DFT results

YTe in P63/mmc; r²SCAN+rVV10; bulk modulus B_0: 67 GPa; vs experimental value: YTe (phase not stated): bulk modulus 67 GPa
sphalerite-type cadmium(II) selenide, wavelength: 630, thickness: 500, diameter: 5, bias: 0, gap: HSE06, bands: semilocal, shift: 0.39; HSE06, with r²SCAN's spin-orbit correction and a shift set by hand (remark: with an input set by hand); calculated bandgap of the photodiode absorber: 1.75 eV
Rh2HgZnIn4 in P42/m; HSE06; E_f: -0.45 eV atom⁻¹
zinc metagermanate ilmenite; HSE06; calculated lowest direct bandgap: 4.64 eV; ρ: 6.25 g/cm³; E_compound − E_competing phases: 37 meV atom⁻¹
NaCa2Lu2AsS4 in C2/m, carriers: holes; HSE06 with spin-orbit coupling where it matters, averaged at 300 K, over all directions; average hole effective mass (HSE06): 0.56 m0
orthorhombic perovskite lanthanum gallium oxide; an optimally tuned hybrid (PBE-based); SR exact-exchange weight from optimal tuning: 24.5 %; spread of the Wannier function used for tuning: 1.47 Å²
LiAgSe in R-3m; r²SCAN+D4; E_compound − E_competing phases: 45 meV atom⁻¹; density of states at the Fermi level: 0.00 per eV per atom
Au3InO6 in C2/m; r2SCAN; bulk modulus B_0: 117 GPa
KSr2Ir in R-3m; r²SCAN+rVV10; spin polarization P of the electric current (P < 0 for minority spin): 0.00 %; square root of the Fermi-surface average of v_F²: 5.26 10⁵ m/s; lowest Drude plasma frequency in any crystal direction: 2.91 eV; ρλ product: 30.3 10⁻¹⁶ Ω m²; ρλ along the best axis: 29.8 10⁻¹⁶ Ω m²; worst-axis ρλ product: 30.5 10⁻¹⁶ Ω m²
ordered inverse spinel magnesium indate in P4122; HSEsol; calculated lowest direct bandgap: 3.14 eV; ρ: 6.19 g/cm³; E_compound − E_competing phases: 27 meV atom⁻¹
scandium orthotantalate in I41/a; r²SCANh; calculated energy band gap: 4.06 eV
TaNiB2 in Pnma, (201) face, spin-restricted; r2SCAN; workfunction: 4.77 eV
Li2HfTiRhIrGeSi in R3m; HSE06; calculated lowest direct bandgap: 2.07 eV
In7As5S3 in R3m; G0W0 from r²SCAN (with r²SCAN's spin-orbit coupling added); calculated spin-orbit-corrected G0W0 minimum direct gap: 0.90 eV; calculated direct QP gap minus fundamental QP gap (G_0W_0, SOC included): 0.00 eV
ZrNb9 in P4/m, (201) surface; r2SCAN; surface formation energy: 2.29 J/m2
Ir4Ga8Si in Cmce; r2SCAN; E_f: -0.51 eV atom⁻¹